At the r2SCAN meta-GGA level, YC6 in R-3m, rhombohedral (constrained to the CaC6 lattice) shows a nearest-neighbor distance averaged over all atoms of 1.616 Å and an avg. NN distance at the Y site (12 neighbors) of 2.656 Å.
At the r2SCAN meta-GGA level, HfMoGa in I4mm shows a formation energy of -0.24 eV/atom.
According to DFT (PBEsol), PbCrF6 in R-3, rhombohedral has a polycrystalline transverse sound velocity of 1.422 km s⁻¹ and a θD^el of 186.7 K.
At the DFT (PBEsol) level, MgZn2Sc2O6 in R3m, rhombohedral shows a lowest Γ-point phonon frequency excluding acoustic modes (imaginary reported as negative) of 68.48 cm⁻¹, an average high-frequency dielectric constant of 4.222, a static refractive index n(0) averaged over directions of 2.055 and a double refraction (ne − no) of -0.045.